First-principles data

compound	symmetry	system	method	cleaving energy [J m-2]
alpha-magnesium chloride	R-3m	two-dimensional crystal, 2 layers	LDA	0.17
HfLi2Br6	P-31m	two-dimensional crystal, 1 layer	SevenNet-0+D3(BJ) (machine-learned potential)	0.19
Sn4ZrS10	C2/m	two-dimensional crystal, 2 layers	r2SCAN+D3(BJ)	0.32
TlLiCl4	C2/m	two-dimensional crystal, 3 layers	r2SCAN+D3(BJ)	0.20
calcium hydride iodide (CaHI)	P4/nmm	two-dimensional crystal, 2 layers	PET-OMat-S+D3(BJ) (machine-learned potential)	0.29
Ge2PtSe2Te2	C2/m	sheet, 3 layers	rVV10	0.46
ordered In0.5Ga0.5Se0.75Te0.25	Pm	two-dimensional crystal, 1 layer	vdW-DF	0.15
Sr2TeBr2	R-3m	two-dimensional crystal, 3 layers	optB88-vdW	0.22
Sn2CdS3	Imm2	two-dimensional crystal, 2 layers	r2SCAN+rVV10	0.35
MoCu2Se4	I-42m	two-dimensional crystal, 4 layers	rVV10	0.44
silver(II) triflate (AgC2S2O6F6)	P-1	two-dimensional crystal, 2 layers	rVV10	0.16